## ordered InSe0.5S0.5, 2D form, uniaxial ΔL/L_0 = +4% along the in-plane direction orthogonal to a shortest lattice vector
PBEsol+D3 results
electron affinity: 4.52 eV

## VSeTe, 2D form, ε_biax = -0.5% in plane
PBE results
electron affinity: 5.04 eV